First-principles data

Y6In2Ga (space group P-62m) was studied in r²SCAN, where its net magnetization equals 0.19 T and its spin polarization P at the Fermi energy equals 55 %.
Within r2SCAN+rVV10, Cs3PbCd2Br9 (space group P-3m1) is found to have a computed lowest direct energy gap with spin–orbit effects of 2.33 eV.